Q: What does r2SCAN give for FeNi<sub>3</sub> [I4/mmm, No. 139]?
A: The E<sub>f</sub> is -0.10 eV atom⁻¹.

Q: What does LDA give for Mg<sub>2</sub>HfZrN<sub>4</sub> [P2/m, No. 10]?
A: The hole effective mass (harmonic mean over directions) is 0.471 mₑ.

Q: What does MS0 give for ZnAl<sub>2</sub>SnN<sub>4</sub> [I-4, No. 82]?
A: The atomic volume is 11.9 A^3/atom.

Task: estimate the HSE06 result for Mo<sub>3</sub>RhPt<sub>2</sub> [P4/mmm, No. 123].
Answer: near-Fermi-level density of states (DOS, window half-width ≈ 0.2 eV) 0.497 states/eV per atom